Computed values

Q: What does HSE06 ΔSCF on r2SCAN+rVV10 geometries give for an N atom (in C2H6N; bonded to 2 C, and to Si of the surface) of reacted Sn(NMe2)4 (split into C4H12N2Sn (with no bond to the surface), C2H6N (on Si) and C3H9N (with CH3 from the slab, with no bond to the surface)) on (101)-oriented α-cristobalite SiO₂ with surface concentrations of 2.4 × 10¹⁴ OSi(CH3)3/cm² and 2.4 × 10¹⁴ OH/cm² (coverage 0.61 × 10¹⁴ cm⁻²) (remark: its lab check passed, but had no case like this; one of several forms of this termination; other products may be lower)?
A: The core-level N 1s binding energy (from the vacuum level of the adsorbate-free surface, calibrated to one measured line) is 402.83 eV.